{"formula": "nickelphosphide (Ni3P)", "xc": "r²SCANh", "bulk modulus [GPa]": 229, "observed": "bulk modulus = 195 GPa (schreibersite, 298 K, isothermal, 3rd-order Birch-Murnaghan fit, powder and single-crystal data combined, synchrotron XRD compression)"}
{"formula": "Li2B4O7", "sg": "I41cd", "xc": "HSE", "bulk modulus [GPa]": 42}
{"formula": "chalcopyrite ZnSnP2", "sg": "I-42d", "xc": "r²SCAN+D3", "bulk modulus [GPa]": 76, "observed": "bulk modulus = 69.4 GPa (chalcopyrite, 298 K)"}
{"formula": "NaNO2", "sg": "Imm2", "xc": "r²SCAN", "bulk modulus [GPa]": 30, "observed": "bulk modulus = 21.9 GPa (single crystal, diamond-anvil single-crystal XRD)"}
{"formula": "rhombohedral Bi2MnTe4", "sg": "R-3m", "xc": "GGA-PBE", "bulk modulus [GPa]": 14}
{"formula": "cubic RuO2", "sg": "Pa-3", "xc": "revTPSS", "bulk modulus [GPa]": 302, "observed": "bulk modulus = 399 GPa (cubic Pa-3)"}
{"formula": "CoS2", "sg": "Pa-3", "xc": "HSE06+D3, Reuss's bound, as under hydrostatic pressure", "remark": "near a switch in D3", "bulk modulus [GPa]": 95, "observed": "bulk modulus = 118.3 GPa (cattierite, single crystal, isothermal, linear P-V fit to 3.6 GPa, static compression)"}
{"formula": "chalcopyrite CuGaSe2", "sg": "I-42d", "xc": "SCAN", "bulk modulus [GPa]": 69, "observed": "bulk modulus = 71 GPa (chalcopyrite)"}